Computed values

| compound | space group | method | result |
|---|---|---|---|
| Hg(ClO3)(OH) | Pbcm | r2SCAN+rVV10 | ⟨V$_{Bader}$⟩(Hg) 19.7 Å^3; ⟨V$_{Bader}$⟩(H) 1.6 Å^3; ⟨V$_{Bader}$⟩(Cl) 11.5 Å^3; ⟨V$_{Bader}$⟩(O) 15.2 Å^3 |
| ε-Co$_{3}$N | - | DFT-r2SCAN | ⟨V$_{Bader}$⟩(Co) 10.3 Å^3; ⟨V$_{Bader}$⟩(N) 7.8 Å^3 |
| hexagonal SrMgRh | P-62m | DFT-r2SCAN | ⟨V$_{Bader}$⟩(Sr) 19.3 Å^3; ⟨V$_{Bader}$⟩(Mg) 9.1 Å^3; ⟨V$_{Bader}$⟩(Rh) 41.0 Å^3 |
| cubic LaSb$_{3}$ | Pm-3m | r2SCAN+rVV10 | ⟨V$_{Bader}$⟩(La) 22.2 Å^3; ⟨V$_{Bader}$⟩(Sb) 29.7 Å^3 |
| orthorhombic ErCoC$_{2}$ | Amm2 | DFT-r2SCAN | ⟨V$_{Bader}$⟩(Er) 13.4 Å^3; ⟨V$_{Bader}$⟩(Co) 12.1 Å^3; ⟨V$_{Bader}$⟩(C) 10.4 Å^3 |
| monoclinic SrAs$_{2}$S$_{4}$ | Cc | r2SCAN+rVV10 | ⟨V$_{Bader}$⟩(Sr) 20.2 Å^3; ⟨V$_{Bader}$⟩(As) 19.8 Å^3; ⟨V$_{Bader}$⟩(S) 29.6 Å^3 |
| orthorhombic DyAsS | Pnma | DFT-r2SCAN | ⟨V$_{Bader}$⟩(Dy) 15.3 Å^3; ⟨V$_{Bader}$⟩(As) 22.2 Å^3; ⟨V$_{Bader}$⟩(S) 24.5 Å^3 |
| PdAl2 | I4/mmm | DFT-r2SCAN | ⟨V$_{Bader}$⟩(Pd) 24.3 Å^3; ⟨V$_{Bader}$⟩(Al) 10.2 Å^3 |
| tetragonal MoPd$_{3}$Pt$_{12}$ | P4/mmm | DFT-r2SCAN | ⟨V$_{Bader}$⟩(Mo) 11.9 Å^3; ⟨V$_{Bader}$⟩(Pd) 13.6 Å^3; ⟨V$_{Bader}$⟩(Pt) 15.8 Å^3 |
| Cu2AgIn | Fm-3m | DFT-r2SCAN | ⟨V$_{Bader}$⟩(Cu) 13.3 Å^3; ⟨V$_{Bader}$⟩(Ag) 17.2 Å^3; ⟨V$_{Bader}$⟩(In) 17.3 Å^3 |
| Ba4Zn3Ga | Pmm2 | DFT-r2SCAN | ⟨V$_{Bader}$⟩(Ba) 35.1 Å^3; ⟨V$_{Bader}$⟩(Zn) 33.2 Å^3; ⟨V$_{Bader}$⟩(Ga) 36.6 Å^3 |
| LaPdCuAs2 | I-4m2 | DFT-r2SCAN | ⟨V$_{Bader}$⟩(La) 22.0 Å^3; ⟨V$_{Bader}$⟩(Pd) 18.6 Å^3; ⟨V$_{Bader}$⟩(Cu) 13.4 Å^3; ⟨V$_{Bader}$⟩(As) 21.1 Å^3 |
| Gd3Au7Sn3 | P63/m | DFT-r2SCAN | ⟨V$_{Bader}$⟩(Gd) 17.2 Å^3; ⟨V$_{Bader}$⟩(Au) 23.1 Å^3; ⟨V$_{Bader}$⟩(Sn) 22.4 Å^3 |
| monoclinic Sc$_{2}$Zr$_{3}$Al$_{3}$ | Pm | DFT-r2SCAN | ⟨V$_{Bader}$⟩(Sc) 12.8 Å^3; ⟨V$_{Bader}$⟩(Zr) 20.2 Å^3; ⟨V$_{Bader}$⟩(Al) 25.9 Å^3 |
| K2PbSi4O10 | P-1 | DFT-r2SCAN | ⟨V$_{Bader}$⟩(K) 19.9 Å^3; ⟨V$_{Bader}$⟩(Pb) 26.6 Å^3; ⟨V$_{Bader}$⟩(Si) 2.8 Å^3; ⟨V$_{Bader}$⟩(O) 17.8 Å^3 |
| CaIrGe | P4/nmm | DFT-r2SCAN | ⟨V$_{Bader}$⟩(Ca) 14.7 Å^3; ⟨V$_{Bader}$⟩(Ir) 21.1 Å^3; ⟨V$_{Bader}$⟩(Ge) 24.9 Å^3 |
| triclinic Cu$_{2}$ZnO$_{4}$ | P-1 | DFT-r2SCAN | ⟨V$_{Bader}$⟩(Cu) 8.9 Å^3; ⟨V$_{Bader}$⟩(Zn) 9.0 Å^3; ⟨V$_{Bader}$⟩(O) 11.1 Å^3 |
| tetragonal In$_{4}$Sb$_{3}$Se | I-42m | r2SCAN+rVV10 | ⟨V$_{Bader}$⟩(In) 28.0 Å^3; ⟨V$_{Bader}$⟩(Sb) 42.4 Å^3; ⟨V$_{Bader}$⟩(Se) 36.5 Å^3 |
| Cs2Au3Tl | Pmma | DFT-r2SCAN | ⟨V$_{Bader}$⟩(Cs) 34.5 Å^3; ⟨V$_{Bader}$⟩(Au) 28.9 Å^3; ⟨V$_{Bader}$⟩(Tl) 34.7 Å^3 |
| trigonal MgCu$_{8}$Sn$_{3}$ | P3m1 | DFT-r2SCAN | ⟨V$_{Bader}$⟩(Mg) 5.9 Å^3; ⟨V$_{Bader}$⟩(Cu) 13.7 Å^3; ⟨V$_{Bader}$⟩(Sn) 20.8 Å^3 |
| hexagonal CsNpO$_{2}$(CO$_{3}$) | P6$_{3}$/mmc | r2SCAN+U | ⟨V$_{Bader}$⟩(Cs) 35.7 Å^3; ⟨V$_{Bader}$⟩(Np) 15.9 Å^3; ⟨V$_{Bader}$⟩(C) 3.5 Å^3; ⟨V$_{Bader}$⟩(O) 16.3 Å^3 |
| orthorhombic Mg$_{2}$Ag$_{4}$Ga$_{5}$ | Immm | DFT-r2SCAN | ⟨V$_{Bader}$⟩(Mg) 7.7 Å^3; ⟨V$_{Bader}$⟩(Ag) 21.9 Å^3; ⟨V$_{Bader}$⟩(Ga) 19.1 Å^3 |
| KPbVBr6 | P-31c | r2SCAN+U+rVV10 | ⟨V$_{Bader}$⟩(K) 21.9 Å^3; ⟨V$_{Bader}$⟩(Pb) 25.7 Å^3; ⟨V$_{Bader}$⟩(V) 10.4 Å^3; ⟨V$_{Bader}$⟩(Br) 39.8 Å^3 |
| tetragonal FeRh$_{5}$Pd$_{2}$ | I4/mmm | DFT-r2SCAN | ⟨V$_{Bader}$⟩(Fe) 9.7 Å^3; ⟨V$_{Bader}$⟩(Rh) 14.5 Å^3; ⟨V$_{Bader}$⟩(Pd) 14.4 Å^3 |